## cubic perovskite VSrO3, wavelength: 1064
PBEsol bands without spin results
free electrons' plasma energy from the bands: 4.21 eV
plasma edge from the bands: 1.68 eV
ε1 at 1064 nm from the bands: -7.7
ε2 at 1064 nm from the bands: 1.3